DFT results

We ran r2SCAN+rVV10 on the reaction O-SiH3* + H → O-SiH2* + H2 (hydrogen abstraction by a radical; following O-H* + SiH3(NiPr2) → O-SiH3* + HNiPr2; the grafted Si is bonded to one O of the surface) on α-cristobalite SiO2(101) surface with 4.9 single silanol groups/nm² (in-plane supercell area of 1.63 nm²) (remark: so low a frequency is only rough) and found that its lower bound on the imaginary barrier frequency ω‡ is 139 cm-1.
We ran ωB97M(2)//PBE0-D3(BJ) on the gas-phase reaction InH2(OiPr) → InH2(OH) + propene (remark: not checked against measurements) and found that its one-step activation enthalpy at 298 K is 253.3 kJ mol⁻¹.
We ran HSE06 ΔSCF on r2SCAN geometries on an In atom (with a share of the trapped electrons; neighbours O at 2.10, 2.19, 2.20 and 2.37 Å; nearest metal In at 2.96 Å; 2.75 Å from the defect) at interstitial H (charge -1; as a hydroxyl; nearest metals In at 2.7 Å, In at 2.8 Å, In at 2.8 Å, Ga at 2.9 Å and Zn at 3.3 Å) in amorphous In-Ga-Zn oxide (In:Ga:Zn = 3:1:2) (remark: not checked against measurements; a learned potential made the glass; it may ionize in a larger cell; metals trap two of the electrons, and in HSE06 such forms are almost never as stable as charge +1; without the cell's charged background, about 0.2 eV higher per unit of positive charge) and found that its In 3d binding energy relative to the average for indium in the defect-free film is -0.62 eV.
When RbTaO3 crystallized in a perovskite lattice (stress-free, space group Amm2, pseudocubic axes a ≤ b ≤ c, single domain at 0 K and fixed strain) is calculated with DFT (PBEsol) (remark: the same calculation in r2SCAN+rVV10 missed its lab check; functionals disagree on whether it's polar; the cell is polar, so this may be a frozen ferroelectric's response; its symmetry isn't settled; one mode may be slightly unstable; the soft mode is very sensitive to the pseudopotentials), the differential permittivity along a averaged over fields from −1 to +1 MV/cm is 178, the field-induced polarization along a at 1 MV/cm is 15.70 μC/cm2 and the stored energy density at 1 MV/cm along a is 4.07 J/cm³.